DFT results

Calculations on GaAlNp (space group P6/mmm) (P6/mmm atomic arrangement with 40% mixed pairs) with HISS (remark: doubtful: it includes the strain energy of another functional's geometry) yield an energy relative to the P6/mmm ordering with 20% unlike pairs of 39.02 meV/atom.